First-principles data

Formula	Symmetry	System	Method	Result	expt.
TiNi₂Cu	Fm3̄m	-	PBEsol	lattice parameter a 5.734 Å; volumetric mass density 8.060 g/cc; average nearest-neighbour interatomic distance 2.483 Å	-
CdSe	F4̄3m	in the unit cell of CdS	PBEsol	calculated lowest direct band-gap energy E_dir 0.726 eV	unstrained CdSe (sphalerite, F-43m): band gap = 1.7 eV (300 K, direct)